Calculated properties

Crystal & Symmetry & Method & Result \\
\hline
Ce2Zn5Sn & Cmcm & r2SCAN meta-GGA & interband ε2 (0.5 eV) 60; interband ε2 (0.75 eV) 41; interband ε2 (1 eV) 31; interband ε2 (1.25 eV) 27; interband ε2 (1.5 eV) 28; interband ε2 (2 eV) 19 \\
ZrPN3 & #15 & HSE06 hybrid DFT & calculated least direct gap 3.62 eV; calculated band gap with spin-orbit coupling 3.17 eV \\
K3Bi2NpTe6 & #12 & r²SCAN+rVV10 shifted to the HSE06 gap & refractive index at long wavelengths 2.83; electronic permittivity 8.00; refractive index at 589 nm 3.20; birefringence at long wavelengths 0.256; birefringence at 589 nm 0.421; onset of direct absorption at 1 per μm 2.62 eV \\
CuMoF6 & #139 & r²SCAN+U & magnetisation 0.28 T \\
CoNi6Cu2 & #187 & r2SCAN meta-GGA & site moments (Co) 2.03 μB \\
Sr2Pd6Sb & #12 & r2SCAN meta-GGA & absorption of a small sphere in water (400 to 700 nm) 22 μm²/μm³; absorption of a small sphere in water (700 to 1350 nm) 6.6 μm²/μm³ \\
TaRuPdPt & #47 & r2SCAN meta-GGA & interband ε2 (0.5 eV) 25; interband ε2 (0.75 eV) 32; interband ε2 (1 eV) 37; interband ε2 (1.25 eV) 33; interband ε2 (1.5 eV) 34; interband ε2 (2 eV) 43 \\
Cu3RuCl2F6 & C2/m & r2SCAN meta-GGA & site moments (Ru) 0.91 μB; site moments (Cl) 0.05 μB \\